r2SCAN+rVV10 gives a shorted capacitor of tetragonal (P42/nmc) ZrO2 (100) between RuAl(110) electrodes (8 cation planes thick, clamped to the polar phase's lattice, pseudocubic indices, fourfold axis in the plane along the polar phase's long axis, CsCl-type RuAl strained to fit the film, abrupt single-domain model) (remark: not checked against measurements) an out-of-plane electric field in the film (magnitude) of 0.1 MV/cm.

transition-state theory on r2SCAN+rVV10 predicts that the reaction Ga(CH3)3(g) → Ga(CH3)2* + CH3* (dissociative adsorption) at two atoms of one trimer (bare As and bare As) on (111)B-oriented InAs with a clean 2×2 surface (cell cross-section 1.92 nm² parallel to the surface) (remark: this method missed its lab check on barriers) has a log10 of the rate of crossing the barrier in s⁻¹ (from the gas at 1 Torr, per free site, 400 °C) of -7.1, a log10 of the rate of crossing the barrier in s⁻¹ (from the gas at 1 Torr, per free site, 550 °C) of -5.7, a log10 of the rate of crossing the barrier in s⁻¹ (from the gas at 1 Torr, per free site, 700 °C) of -4.7, a log10 of the rate constant of crossing the barrier in s⁻¹ (from the adsorbed state, 400 °C) of 0.8, a log10 of the rate constant of crossing the barrier in s⁻¹ (from the adsorbed state, 550 °C) of 2.9 and a log10 of the rate constant of crossing the barrier in s⁻¹ (from the adsorbed state, 700 °C) of 4.3.